Computed values

compound	space group	case	method	remark	result
Ba3BP3O12	Ibca	at 300 K	r2SCAN	-	median mean free path of heat-carrying phonons 5.0 nm; κ-weighted median phonon speed 1.9 km/s; median τ of heat-carrying phonons 2.6 ps
Er3SmS6	P2_1/m	-	r2SCAN	-	wavenumber of the most intense infrared band 187 cm-1; absolute infrared intensity of the most intense band 826 km/mol; total IR intensity 4824 km/mol; highest polar LO phonon frequency 357 cm-1
CsCl-type MgLa	-	-	r2SCAN	-	temperature coefficient of resistivity at 300 K 0.35 % per K; volume resistivity at 77 K 12 micro-ohm cm; electrical resistivity ρ at 300 K of a 8 nm wire oriented along the most favourable of the three axes 69 micro-ohm cm; current-weighted electron mean free path at 300 K 3.0 nm; Drude scattering time τ at 300 K 6.4 fs; κel at 300 K from the Wiedemann–Franz relation 12 W/(m·K)
wurtzite beryllia	-	-	r2SCAN	-	compressive thermal stress along a per unit temperature rise in a fixed cell at 300 K 3.2 MPa/K; temperature derivative of thermal pressure in the b direction at 300 K 3.2 MPa/K; ∂Pc/∂T at constant strain at 300 K 2.9 MPa/K
zinc-blende aluminum nitride	-	negative charge carriers (e⁻)	r2SCAN with spin–orbit coupling	-	thermoelectric power at 600 K and a carrier density of 1e+18 cm⁻³ -554 μV/K; thermoelectric power at 600 K and a carrier density of 1e+19 cm⁻³ -357 μV/K; thermoelectric power at 600 K and a carrier density of 1e+20 cm⁻³ -172 μV/K; thermoelectric power at 600 K and a carrier density of 1e+21 cm⁻³ -49 μV/K
AlGa4Rh	I4/mcm	-	r2SCAN	-	energy below which phonons contribute half of the electrical resistivity at 77 K 12 meV
ZnBeGe2As4	I-4	Ge 3d core level, reference: germanium, in space group 227	r2SCAN	-	core-level binding energy referenced to the VBM 29.80 eV; shift in binding energy 0.44 eV; initial-state contribution to the core-level shift 0.36 eV; relaxation contribution to the binding energy shift 0.08 eV
TeSe2	R-3m	holes	HSE06 with spin–orbit coupling	-	thermoelectric power at 600 K and a carrier density of 1e+18 cm⁻³ -21 μV/K; thermoelectric power at 600 K and a carrier density of 1e+19 cm⁻³ 393 μV/K; thermoelectric power at 600 K and a carrier density of 1e+20 cm⁻³ 344 μV/K; thermoelectric power at 600 K and a carrier density of 1e+21 cm⁻³ 167 μV/K
HfBa4O6	R-3c	negative charge carriers (e⁻)	HSE06 with spin–orbit coupling	-	thermoelectric power at 900 K and a carrier density of 1e+18 cm⁻³ -767 μV/K; thermoelectric power at 900 K and a carrier density of 1e+19 cm⁻³ -568 μV/K; thermoelectric power at 900 K and a carrier density of 1e+20 cm⁻³ -370 μV/K; thermoelectric power at 900 K and a carrier density of 1e+21 cm⁻³ -176 μV/K
MoW2V	F-43m	-	r2SCAN	-	superconducting transition temperature for μ* = 0.10 0.00 K; superconducting transition temperature for μ* = 0.16 0.00 K
NbCa2N3	C2/c	-	r2SCAN with spin–orbit coupling	-	S_undoped(900 K) -86 μV/K
PdBaTe	I4_1md	-	HSE06	-	optical permittivity ε_opt 9.20; refractive index 3.03; birefringence δ 0.268; sub-bandgap reflectance 0.254; electronic polarizability 15.2 Å³ per formula unit
SnMg3SrN4	Cm	-	r2SCAN	signs depend on the cell's orientation	piezoelectric constant d31 -2.9 pC/N; piezoelectric constant d32 -0.1 pC/N; piezoelectric constant d33 1.7 pC/N; piezoelectric constant d35 2.5 pC/N
SnCoNb	F-43m	T = 300 K	r2SCAN	-	phonon frequency at 50% of cumulative κ_lat (grain size 100 nm) 115 cm-1; phonon frequency at 90% of cumulative κ_lat (grain size 100 nm) 204 cm-1
WMnZnO6	P4_2nm	T = 600 K	r2SCAN+U	-	lattice component of thermal conductivity (κl) 3.7 W/(m·K); kL (no isotope scattering) 3.7 W/(m·K); lattice thermal conductivity of a polycrystal with 100 nm grains 3.0 W/(m·K); lattice component of thermal diffusivity 1.0 mm²/s; isochoric volumetric heat capacity 3.66 MJ/(m³ K); heat-capacity-weighted mean anharmonic linewidth relative to frequency (%) 5.0
Pt3Sr2O9	I23	T = 600 K	r2SCAN	-	force from third-order IFCs as % of that from second-order IFCs at classical thermal displacements 19; four-phonon share of heat-carrying phonon scattering in per cent 12; 100 × κC/(κP + κC) 14